Simulation summary

Al4C2SeS [I-4], temperature: 600 K / r2SCAN / lattice thermal conductivity (a): 15 W/(m K) / lattice thermal conductivity (b): 15 W/(m K) / lattice thermal conductivity (c): 16 W/(m K)
ZnIn2Te2S2 [P1], temperature: 300 K / r2SCAN+rVV10 / lattice thermal conductivity: 5.4 W/(m K) / isotopically pure lattice thermal conductivity: 5.5 W/(m K) / lattice thermal conductivity in 100 nm grains: 2.6 W/(m K) / lattice thermal diffusivity: 3.9 mm²/s / isochoric heat capacity: 1.37 MJ/(m³ K) / heat capacity weighted anharmonic linewidth percent of frequency: 1.7
Ni3VO4(AsO4) [C2/m], at 300 K / r2SCAN+U / lattice thermal conductivity: 13 W/(m K) / isotopically pure lattice thermal conductivity: 13 W/(m K) / lattice thermal conductivity in 100 nm grains: 6.9 W/(m K) / lattice thermal diffusivity: 4.5 mm²/s / isochoric heat capacity: 2.87 MJ/(m³ K) / heat capacity weighted anharmonic linewidth percent of frequency: 1.4
BaSr3Sb2O [I4mm], at 300 K / r2SCAN+rVV10 / lattice thermal conductivity (a): 3.3 W/(m K) / lattice thermal conductivity (b): 3.3 W/(m K) / lattice thermal conductivity (c): 1.5 W/(m K)
Bi3GaS6 [Cmc2_1], temperature: 300 K / r2SCAN+rVV10 / lattice thermal conductivity: 0.63 W/(m K) / isotopically pure lattice thermal conductivity: 0.63 W/(m K) / lattice thermal conductivity in 100 nm grains: 0.58 W/(m K) / lattice thermal diffusivity: 0.40 mm²/s / isochoric heat capacity: 1.58 MJ/(m³ K) / heat capacity weighted anharmonic linewidth percent of frequency: 6.4
MnPdTeO6 [P-31c], temperature: 600 K / r2SCAN+U / lattice thermal conductivity: 6.0 W/(m K) / isotopically pure lattice thermal conductivity: 6.0 W/(m K) / lattice thermal conductivity in 100 nm grains: 4.4 W/(m K) / lattice thermal diffusivity: 1.8 mm²/s / isochoric heat capacity: 3.26 MJ/(m³ K) / heat capacity weighted anharmonic linewidth percent of frequency: 1.8
Be2Si2AsP3 [C2], temperature: 300 K / r2SCAN / lattice thermal conductivity (a): 84 W/(m K) / lattice thermal conductivity (b): 80 W/(m K) / lattice thermal conductivity (c): 85 W/(m K)
Cu2NiGeO4 [P2/m], temperature: 300 K / r2SCAN+U / lattice thermal conductivity: 28 W/(m K) / isotopically pure lattice thermal conductivity: 28 W/(m K) / lattice thermal conductivity in 100 nm grains: 12 W/(m K) / lattice thermal diffusivity: 9.5 mm²/s / isochoric heat capacity: 2.92 MJ/(m³ K) / heat capacity weighted anharmonic linewidth percent of frequency: 1.2
Ti2Ni2GeSb [I-42d], temperature: 600 K / r2SCAN (remark: metallic, and in good metals electrons carry most of the heat; the lattice part leaves out scattering by electrons, so may be too high) / lattice thermal conductivity (a): 4.8 W/(m K) / lattice thermal conductivity (b): 4.8 W/(m K) / lattice thermal conductivity (c): 4.7 W/(m K)
GeO [P212121], at 300 K / r2SCAN / lattice thermal conductivity: 2.6 W/(m K) / isotopically pure lattice thermal conductivity: 2.7 W/(m K) / lattice thermal conductivity in 100 nm grains: 2.0 W/(m K) / lattice thermal diffusivity: 1.2 mm²/s / isochoric heat capacity: 2.22 MJ/(m³ K) / heat capacity weighted anharmonic linewidth percent of frequency: 2.8
chalcopyrite cadmium silicon phosphide, temperature: 600 K / r2SCAN / lattice thermal conductivity: 5.5 W/(m K) / isotopically pure lattice thermal conductivity: 5.6 W/(m K) / lattice thermal conductivity in 100 nm grains: 2.4 W/(m K) / lattice thermal diffusivity: 2.9 mm²/s / isochoric heat capacity: 1.87 MJ/(m³ K) / heat capacity weighted anharmonic linewidth percent of frequency: 1.8
Sr3MgPtO6 [R-3c], temperature: 600 K / r2SCAN / lattice thermal conductivity (a): 2.4 W/(m K) / lattice thermal conductivity (b): 2.4 W/(m K) / lattice thermal conductivity (c): 3.4 W/(m K)